Calculated properties

Q: What does HSE12s give for Ge2Sn (I-4m2)?
A: The density of states within about 0.2 eV of the Fermi level is 0.007 states/eV per atom.

Task: estimate the r2SCAN result for ordered TiTe0.75Se0.25 (C2) (at the lattice parameters of Hf4Te3Se).
Answer: computed band gap 0.00 eV

Q: What does r2SCAN give for K2AgSbO4 (I-4) ((001)-plane biaxial strain: +1%)?
A: The strain normal to the (001) plane is -1.248 %.

Q: What does r2SCAN give for Cs2AuBr (R3m) (remark: without LO-TO splitting)?
A: The highest zone-center phonon frequency is 80 cm-1.